compound & space group & theory & remark & formation enthalpy [eV per atom] \\
\hline
Au6CdSb & Pmm2 & PBEsol & - & -0.05 \\
Li5PSe & P4/mmm & MACE-MPA-0 (machine-learned potential) & - & -0.88 \\
IrAu7 & Fm-3m & LDA & - & 0.18 \\
MgPtF6 & P-31c & HSE06 & doubtful: it includes the strain energy of another functional's geometry & -2.31 \\
HfV3Pb2C2 & P3m1 & RPA@r2SCAN & - & -0.32 \\
Co2Ga2S5 & P63/mmc & rev-vdW-DF2 & - & -0.60 \\
K2H4CoSe2O10 & P-1 & PBEsol & - & -1.14 \\
YGe2 & I4/mmm & HSE06 & doubtful: it includes the strain energy of another functional's geometry & -0.38 \\
Pt3ZrO & Pm-3m & r2SCAN+rVV10 & - & -0.16 \\
Co4AgAl5 & P4/mmm & LDA & doubtful: it includes the strain energy of another functional's geometry & -0.57 \\
Si2CGe & C2/m & HSE06 & doubtful: it includes the strain energy of another functional's geometry & 1.16 \\
gallium antimonate (GaSbO4) & P2/c & PBEsol & - & -1.71 \\
B2CSe & I-42d & HSE06 & - & 0.03 \\
Hf2InGe & P4/mmm & LDA & doubtful: it includes the strain energy of another functional's geometry & -0.39 \\
AsAl3N3Sb & Cm & MACE-MPA-0 (machine-learned potential) & - & -0.67 \\
Hf3Sc3Ru4Ir2 & P4/mmm & PBEsol & - & -0.81 \\
Pt4Au3 & R3 & PET-OMAD-S (machine-learned potential) & - & 0.06 \\
zirconium tritelluride (ZrTe3) & P4/mmm & LDA & - & -0.15 \\
Ti3Nb3Pd2 & R32 & LDA & doubtful: it includes the strain energy of another functional's geometry & -0.30 \\
Nb2WSi3C6 & P3m1 & HSE06 & doubtful: it includes the strain energy of another functional's geometry & 0.13 \\
Ba4PbSeI2 & P2/m & LAK & - & -1.64 \\
MoMn3Te4 & P-43m & r2SCAN & doubtful & -0.35 \\
Ru2PtAl3 & P4/mmm & SevenNet-l3i5 (machine-learned potential) & - & -0.87 \\
Be2Si2P3Sb & C2 & LDA & - & -0.23 \\